| Crystal | Space group | Method | Volume [Å³ per atom] |
|---|---|---|---|
| tetragonal TlAuSe2 | P4/mbm | HSEsol | 26.6 |